First-principles data

Task: estimate the r2SCAN result for rhombohedral Ag4Co3IrTe8 in R-3m (under biaxial strain of -2% in the (0001) plane).
Answer: volume per atom 24.9 Å³ per atom